Computed values

PBE+D3(BJ) gives a substitutional Sn impurity at the In site (site 1 of 2) in rhombohedral indium(II) selenide (1 of 14 replaced) a lattice parameter a of 4.036 Å, an average distance from the impurity site to the 4 nearest atoms of 2.765 Å and a relative change in volume per atom of 0.174 %.